First-principles data

Crystal, System, Theory, Magnetic moment within the F's atomic spheres (at 59.7 fs) [μB]
F/Al(110) at a coverage of 13.3 atoms/nm², "recoil ejection of F from the surface, kick along the outward normal to the F atom, which has 1 F-Al bond to the surface and is outermost, 0.90 nm² cell at 0 K, one trajectory after a recoil of 9.392 eV", r2SCAN molecular dynamics, 0.43